{"compound": "monoclinic BiO₂", "space_group": "C2/c", "method": "r2SCAN+rVV10", "G [GPa]": 52, "Young's modulus [GPa]": 132}
{"compound": "monoclinic CaAg₃In₂", "space_group": "C2/m", "method": "r²SCAN", "G [GPa]": 21, "Young's modulus [GPa]": 57}
{"compound": "cubic Rb₂MgZnF₆", "space_group": "Fm3̄m", "method": "r²SCAN", "G [GPa]": 44, "Young's modulus [GPa]": 112}
{"compound": "wurtz-kesterite Cu₂ZnSnS₄", "method": "r2SCAN+rVV10", "G [GPa]": 32, "Young's modulus [GPa]": 84}
{"compound": "rock-salt SnSe", "space_group": "Fm3̄m", "method": "r2SCAN+rVV10", "G [GPa]": 33, "Young's modulus [GPa]": 83, "experiment": "SnSe (Pnma): shear modulus = 9.7 GPa (ultrasonic pulse echo); SnSe (α, Pnma): Young's modulus = 39 GPa"}
{"compound": "rhombohedral Y₄As₃", "space_group": "R3̄m", "method": "r²SCAN", "G [GPa]": 35, "Young's modulus [GPa]": 88}
{"compound": "triclinic NiAg₄₀Au₁₅", "space_group": "P1", "method": "r²SCAN", "G [GPa]": 29, "Young's modulus [GPa]": 82}
{"compound": "orthorhombic La₃Ni₃Al", "space_group": "Cmcm", "method": "r2SCAN+rVV10", "G [GPa]": 9, "Young's modulus [GPa]": 27}
{"compound": "Hf3Al3N", "space_group": "Fd-3m", "method": "r²SCAN", "G [GPa]": 100, "Young's modulus [GPa]": 247}
{"compound": "orthorhombic Sr₃AlSb₃", "space_group": "Cmce", "method": "r2SCAN+rVV10", "G [GPa]": 21, "Young's modulus [GPa]": 54}
{"compound": "orthorhombic Li₂Tl₂GeTe₄", "space_group": "Fmm2", "method": "r2SCAN+rVV10", "G [GPa]": 13, "Young's modulus [GPa]": 33}
{"compound": "orthorhombic LiNi₄Zn₃", "space_group": "Pmmm", "method": "r²SCAN", "G [GPa]": 52, "Young's modulus [GPa]": 139}